Computed values

With r2SCAN meta-GGA, we obtain for an extra C atom in amorphous Ta50C25N25 (in one cell, at the most stable site, with nearby atoms Ta 2.21, Ta 2.22, Ta 2.30, Ta 2.30, Ta 2.31, Ta 2.35 Å away) (remark: a learned potential made the glass) an ω$_{min}$ of the three C vibrational modes in the frozen-host approximation of 503 cm^-1, a frozen-host C vibrational frequency ν$_{2}$ (second of three in ascending order) of 578 cm^-1 and a highest of the three normal-mode frequencies of carbon in a rigid host of 611 cm^-1.